Simulation summary

Compound  Space group  Theory  Remark  Result
Cd<sub>4</sub>Hg<sub>2</sub>S<sub>3</sub>Se<sub>2</sub>Te  C2, no. 5  r2SCAN meta-GGA  without LO-TO splitting  ω<sub>max</sub>(Γ) 268 cm^-1
S<sub>2</sub>Se<sub>2</sub>TeZn<sub>5</sub>  Imm2, no. 44  DFT-LDA  -  calculated band gap E<sub>g</sub> 1.05 eV